DFT results

When monoclinic PbCdSn2Se4 (space group P2/m, no. 10) is calculated with PBEsol, the bulk modulus B_0 is 58 GPa.
When monoclinic Zn2PbSeS3 (space group Cm, no. 8) (constrained to the Zn2SnSeS3 lattice) is calculated with GW (G₀W₀@PBEsol), the theoretical E_g (direct) is 1.327 eV.
We ran PET-MAD-S 1.6+D3(BJ) (machine-learned potential) on monoclinic Hf2PtSe4Te2 (space group Cm, no. 8) and found that its formation enthalpy is -0.97 eV/atom.
We ran r2SCAN on hexagonal SrHgSi (space group P63/mmc, no. 194) and found that its lowest zone-center optical phonon frequency (negative if imaginary) is 51.05 cm⁻¹.
We ran MACE-MPA-0 (machine-learned potential) on orthorhombic CdHg2ZnS4 (space group Amm2, no. 38) and found that its formation enthalpy is -0.41 eV/atom.
When hexagonal InCu (space group P63/mmc, no. 194) (under 5 GPa) is calculated with PET-MAD-S 1.6 (machine-learned potential), the lowest zone-center optical phonon frequency (negative if imaginary) is 112.7 cm⁻¹.
When tetragonal SrGaN (space group P4/nmm, no. 129) is calculated with optB88-vdW, the V/N is 19.2 Å³/atom.
We ran HSE03 on tetragonal Y4Ti4Pb3Ge (space group I4mm, no. 107) and found that its N(E) within ~0.4 eV of E_F is 0.490 states/eV per atom, its spin polarisation near the Fermi level is -12.07 % and its max. atomic spin moment m_s is 0.949 μ_B.
We ran rev-vdW-DF2 on rhombohedral YTlSe3 (space group R3m, no. 160) and found that its lowest zone-center optical phonon frequency (negative if imaginary) is 19.94 cm⁻¹.
When W2GeSi3 (space group Amm2) is calculated with PBEsol, the electron-phonon coupling parameter is 0.111 and the electronic mean free path ℓ at room temperature is 31.72 nm.
We ran WC on ScAlN2 (space group R-3m) (-2.4% uniaxial strain along [11-20]) and found that its V/N is 9.7 Å³/atom.
When cubic zinc sulphide (ε_[001] = -2%, uniaxial) is calculated with r2SCAN, the theoretical E_g (direct) is 2.678 eV. In the lab, unstrained ZnS (β, F-43m) shows a band gap of 3.6 eV (0 K).
We ran optPBE-vdW on rhombohedral YZr2 (space group R-3m, no. 166) and found that its V/N is 25.9 Å³/atom.
When tetragonal LaNb2Ru3 (space group P4/mmm, no. 123) ((100)-plane biaxial strain: +2.4%, cell clamped out of plane) is calculated with r2SCAN, the N(E) within ~0.2 eV of E_F is 0.634 states/eV per atom, the strain-induced change in total energy is 23.99 meV per atom and the average in-plane stress (σ_xx + σ_yy)/2 (tensile > 0) is 8.380 GPa.
We ran PET-OMat-S (machine-learned potential) on orthorhombic Fe3PtCo2 (space group Cmmm, no. 65) and found that its V/N is 12.2 Å³/atom.
When L12 VRh3 (ε_[001] = -2.4%, uniaxial) is calculated with LDA, the theoretical band-gap energy is 0.00 eV.
We ran r2SCAN+rVV10 on trigonal VSnTaS6 (space group P3m1, no. 156) and found that its lowest zone-center optical phonon frequency (negative if imaginary) is -118.7 cm⁻¹.
When rhombohedral In3BP3As (space group R3m, no. 160) is calculated with SevenNet-0 (machine-learned potential), the lowest zone-center optical phonon frequency (negative if imaginary) is 33.40 cm⁻¹.
We ran PBEsol on orthorhombic ZrSi2C3 (space group Imm2, no. 44) ((100) in-plane biaxial strain of -3.6%) and found that its V/N is 11.4 Å³/atom.
When monoclinic Ta5Cr (space group C2/m, no. 12) (+2% strain along [001], no Poisson relaxation) is calculated with TM, the N(E) within ~0.2 eV of E_F is 1.210 states/eV per atom.
We ran r2SCAN on In3GaPSb3 (space group R3m) (at 1.5 GPa) (remark: without LO-TO splitting) and found that its highest Γ-point phonon frequency is 311 cm⁻¹.
We ran r2SCAN+D4 on triclinic CaBr2Cl2 (space group P-1, no. 2) and found that its one-third of the trace of the high-frequency dielectric tensor is 3.637 and its direction-averaged n(0) is 1.907.
When orthorhombic ordered Mg0.5Hg0.5Te (space group Pmn21, no. 31) is calculated with PET-OMat-S (machine-learned potential) (remark: without LO-TO splitting), the highest Γ-point phonon frequency is 244 cm⁻¹.
We ran HSE06 on NaInSe2 (space group P-3m1) and found that its theoretical band-gap energy is 1.93 eV.
When orthorhombic Al3P2As (space group Imm2, no. 44) is calculated with PET-OMat-S (machine-learned potential), the polycrystalline shear modulus in the Voigt-Reuss-Hill approximation is 44.05 GPa, the VRH Young's modulus is 111.0 GPa, the Poisson's ratio (Hill) is 0.260, the hardness (Vickers, empirical estimate) is 6.651 GPa, the longitudinal wave velocity of the polycrystalline aggregate is 6.993 km s⁻¹ and the shear sound speed (polycrystalline) is 3.983 km s⁻¹.
We ran r2SCAN+rVV10 on tetragonal MnRe3Ga4Si4 (space group I4mm, no. 107) and found that its theoretical band-gap energy is 0.24 eV.
We ran PET-OMat-S (machine-learned potential) on monoclinic CsKIn2O2 (space group Cm, no. 8) (remark: without LO-TO splitting) and found that its highest Γ-point phonon frequency is 362 cm⁻¹.
When Cs2HfBr6 (space group R-3m) is calculated with r2SCAN, the mass per unit volume is 4.645 g/cc, the mean nearest-neighbour (NN) spacing is 2.899 angstrom, the unit-cell parameter a is 7.758 angstrom, the unit-cell edge length c is 19.01 angstrom and the avg. NN distance at the Cs site (5 neighbors) is 3.881 angstrom.
We ran r2SCAN on rhombohedral TlO3Br (space group R3m, no. 160) and found that its one-third of the trace of the high-frequency dielectric tensor is 3.643, its direction-averaged n(0) is 1.909 and its signed birefringence (n_ε − n_ω) is -0.170.
When SrPbCl4 (space group P4/mmm) is calculated with LDA, the bulk modulus B_0 is 47 GPa.
When monoclinic K5AuI4 (space group C2/m, no. 12) is calculated with r2SCAN, the lowest zone-center optical phonon frequency (negative if imaginary) is 31.11 cm⁻¹.
When monoclinic ordered In0.5Ga0.5Se (space group P21/m, no. 11) is calculated with HISS, the bulk modulus B_0 is 14 GPa.